Computed values

Calculations on trigonal K2NaCl3 (space group No. 164) (P-3m1 ordered phase, 17% dissimilar pairs) with DFT (r2SCAN) (remark: doubtful: it includes the strain energy of another functional's geometry) yield a configurational energy relative to the ordered P-3m1 structure containing 33% unlike pairs of -0.036 meV/atom. Calculations on trigonal ZrTi2N3 (space group No. 164) (P-3m1 ordered phase, 17% dissimilar pairs) with PET-OMat-S (machine-learned potential) yield a configurational energy relative to the ordered P-3m1 structure containing 33% unlike pairs of -1.153 meV/atom. Calculations on Sc3C2F (space group P-3m1) (P3m1 order with 33% unlike pairs) with DFT-PBEsol yield a configurational energy relative to the ordered P-3m1 structure containing 33% unlike pairs of -0.002 meV/atom. Calculations on trigonal BaSr2O3 (space group No. 164) (P-3m1 ordered phase, 17% dissimilar pairs) with DFT-PBE (remark: doubtful: it includes the strain energy of another functional's geometry) yield a configurational energy relative to the ordered P-3m1 structure containing 33% unlike pairs of -0.367 meV/atom.